{"compound": "C on O's site with added H near the interface of amorphous Al2O3 on bixbyite In2O3(001)", "system": "2.5 Å into the bixbyite In2O3 from interface 1", "method": "r2SCAN", "remark": "one site in one model; includes a wider rearrangement of the stack; the passivant doesn't stay bonded at the defect; an unsure charge correction; its depth differs with its charge; not checked against measurements", "binding energy (positive if bound) relative to interstitial H 7.3 Å into the bixbyite In2O3 (Fermi level at the CBM of bixbyite In2O3) [eV]": 0.07}
{"compound": "reaction Rh(EtCp)(chd)* → Rh(cyclo[C(CHCH3)CHCHCHCH])(chd)* + H* on Rh(111) precovered with 7.6 O per nm²", "system": "1.57 nm² cell, chd: 1,3-cyclohexadiene", "method": "harmonic transition-state theory on optB88-vdW//rev-vdW-DF2", "remark": "the same calculation in rev-vdW-DF2 missed its lab check on clean surfaces' barriers; the layer has a lower arrangement that the search missed; the barrier may be too high, as the path starts above the reactants' lowest state; counts from the reactant's rearranged layer; the top may be too high, as its layer is in a higher form than the reactant's; the search may have missed a lower arrangement of the layer; any barrier to entering the layer is left out; may be too fast, as any rise to the separated fragments isn't counted", "log10 γ (reaction probability per gas-phase collision with the surface, no blocking by the layer, 300 °C)": -0.3}
{"compound": "p(2×2)-O/Ir(111) (0.25 ML, fcc hollow)", "system": "Ti atom (in Br3Ti; bonded to 3 Br, and to 2 O of the surface) of reacted TiBr4 (split into Br3Ti (on Ir and O) and Br (on Ir)), coverage 0.98 per nm²", "method": "RPBE ΔSCF on r²SCAN+rVV10 geometries", "remark": "not checked against measurements; other products may be lower; less sure for a transition metal in a compound", "work-function-corrected Ti 2p3/2 binding energy shift vs. Ti with 4 bonded Br neighbours in TiBr4 vapour (Φ of the adsorbate-free surface added) [eV]": -3.06}
{"compound": "niobium (110) surface, bare before adsorption, with 4.3 × 10¹⁴ I atoms/cm² adsorbed", "system": "0.92 nm² cell", "method": "r²SCAN+rVV10", "number of broken back bonds per cell": 0}
{"compound": "m-zirconium(IV) oxide", "system": "Y_Zr defect, charge +1, spin 1, about C1 symmetry, nucleus: O with 3 Zr at 2.07 to 2.14 Å, 5.01 Å from the atom with the most spin", "method": "DD-PBE0 on HSE06 geometries", "remark": "a lower, rearranged state exists", "isotropic ¹⁷O hyperfine constant A_iso [MHz]": -2.14, "anisotropic part b of the ¹⁷O hyperfine interaction (A∥ = a_iso + 2b) [MHz]": -2.42, "oxygen-17 quadrupole coupling constant (QCC) [MHz]": 0.90, "site spin magnetisation (Voronoi-cell integration) [electrons]": 0.028}
{"compound": "gaseous NF2Cl", "system": "name: chlorodifluoroamine", "method": "binary-encounter-Bethe (BEB) theory on G0W0 levels//ωB97X-D3(BJ)", "remark": "not checked against measurements", "Maxwellian EII rate coefficient at kT_e = 2 eV [m³/s]": 4.7e-17, "Maxwellian EII rate coefficient at kT_e = 3 eV [m³/s]": 5.8e-16, "Maxwellian EII rate coefficient at kT_e = 5 eV [m³/s]": 5.2e-15, "Maxwellian EII rate coefficient at kT_e = 10 eV [m³/s]": 3.5e-14}
{"compound": "dissociation of adsorbed SiH3CH3 into adsorbed SiH2CH3 and H on CH2CHCH2-precovered Co/Si-terminated CoSi(100) (3.4 CH2CHCH2/nm²)", "system": "1.17 nm² cell", "method": "RPBE//rev-vdW-DF2", "remark": "not checked against measurements; the layer rearranges into a higher form than its reference, and a lower one may exist", "reaction energy for separately adsorbed reactants and products [eV]": 0.06}
{"compound": "α-aluminum(III) oxide", "space_group": "R-3c, No. 167", "system": "Cl_O-Zr_Al pair, charge 0, spin 1, about C1 symmetry, nucleus: Al with 6 O at 1.82 to 2.00 Å, 3.72 Å from the atom with the most spin", "method": "HSE06", "remark": "the ground state is unsure", "²⁷Al CQ [MHz]": -3.91, "quadrupolar asymmetry parameter ηQ": 0.79, "site spin magnetisation (Voronoi-cell integration) [electrons]": 0.004, "site-projected net spin of s character (PAW sphere) [electrons]": 0.002, "p-projected spin magnetization within the atom's PAW sphere [electrons]": 0.002, "d-projected spin magnetization within the atom's PAW sphere [electrons]": 0.001}
{"compound": "monoclinic hafnium(IV) oxide", "space_group": "P21/c, No. 14", "system": "Lu_Hf-S_O pair, charge +3, at a 3-fold site of O, C1 symmetry, local vibrational mode: the highest of 2, mainly a stretch of O-S", "method": "r2SCAN", "remark": "its lab check passed, but had no case like this", "harm. freq. [1/cm]": 892, "harmonic vibrational wavenumber after ³²S → ³⁴S isotopic substitution at the S atom of the defect [1/cm]": 882, "harmonic frequency ω with an O atom 1.57 Å away from the defect's S labeled as ¹⁸O instead of ¹⁶O [1/cm]": 866}
{"compound": "metallic silver", "space_group": "Fm-3m, No. 225", "system": "Cu solute atom at an Ag lattice site, coherent TB on (111),", "method": "RPBE on rescaled r²SCAN geometries (VASP)", "remark": "not checked against measurements", "E_seg at the site nearest the fault plane, negative for binding [eV]": 0.002}
{"compound": "Al7 N8 Sc1", "space_group": "Cm, No. 8", "system": "Ce_Al defect, an ordered alloy, on the 2a site with 4 N neighbours at a mean 1.91 Å", "method": "HSE06", "r_min(Ce–N), charge state q = +1 [angstrom]": 2.13, "magnitude of the Ce displacement from its lattice site for defect charge +1 [angstrom]": 0.05, "r_min(Ce–N), charge state q = 0 [angstrom]": 2.22, "magnitude of the Ce displacement from its lattice site for defect charge 0 [angstrom]": 0.02, "r_min(Ce–N), charge state q = -1 [angstrom]": 2.28, "magnitude of the Ce displacement from its lattice site for defect charge -1 [angstrom]": 0.15}
{"compound": "zinc-blende ZnS", "space_group": "F-43m", "system": "Cr on Zn's site", "method": "HSE06", "remark": "this method missed its lab check on levels", "0–0 transition energy for electron capture starting from charge state +1 [eV]": 2.49, "relaxation energy for electron capture in charge state +1 [eV]": 0.45, "average phonon energy for electron capture in charge state +1 [meV]": 36, "lower bound on the Huang–Rhys factor S for electron capture in charge state +1": 12.7, "classical nonradiative multiphonon (NMP) barrier for electron capture in charge state +1 [eV]": 2.27, "free-to-bound emission peak (radiative electron capture, initial q = +1) [eV]": 2.03}